Calculated properties

Compound & Case & Theory & Remark & Result \\
\hline
hydrogen interstitial in melt-quenched amorphous InGaZnO₄ (270 K/ps) & mean value over samples & HSE06 (relaxed in HSE06) + transition-state theory with r2SCAN prefactors & a learned potential made the glass; the activation energy is too high, to judge by measurements & log₁₀(D / cm² s⁻¹) in charge state +1 at 100 °C -19.1; log₁₀(D / cm² s⁻¹) in charge state +1 at 200 °C -15.4; log₁₀(D / cm² s⁻¹) in charge state +1 at 300 °C -12.9; log₁₀(D / cm² s⁻¹) in charge state +1 at 400 °C -11.2 \\
bare Si(100) in the p(2×2) buckled-dimer reconstruction & Sn atom (in C6H18N3Sn; bonded to 3 N) of reacted Sn(NMe2)4 (split into C6H18N3Sn (on Si) and C2H6N (on Si)), at a coverage of 0.85/nm² & PBEsol ΔSCF on r2SCAN+rVV10 geometries & its lab check passed, but had no case like this; its calibration, in a metal, may not carry over; other products may be lower & binding energy E_b of the tin 3d5/2 level with respect to the vacuum level of the surface without adsorbates (calibrated to one measured line) 491.19 eV \\
Ga-Zn-O in the amorphous phase (Ga:Zn at. ratio 1:5) & Zn atom (neighbours O at 1.89, 1.95 and 1.99 Å; H at 1.66 Å; nearest metal Zn at 3.10 Å; 1.66 Å from the defect) at an O vacancy holding two H (charge 0; as two H on metals; the missing O was bonded to 4 Zn; nearest metals Zn at 1.7 Å, Zn at 1.8 Å, Zn at 2.8 Å, Zn at 2.9 Å and Zn at 3.7 Å) & DFT (r2SCAN) & such values missed their lab check; a learned potential made the glass & C_Q (e²qQ/h) of ⁶⁷Zn 15.1 MHz; quadrupole asymmetry parameter η 0.86 \\
disordered RuO2 layer on Ru(0001), with 3.8 OH per nm² (a model of ruthenium's native oxide) & reaction SiMe3(NMe2) → SiC5H15N(H)* (in which the surface's O-H bond parts, with what it took from the surface in brackets; SiMe3(NMe2) = (dimethylamino)trimethylsilane), 1.57 nm² cell & r2SCAN+rVV10 & not checked against measurements; one patch of a glass that a learned potential made & energy of the adsorbed products relative to the separated reactants -1.49 eV \\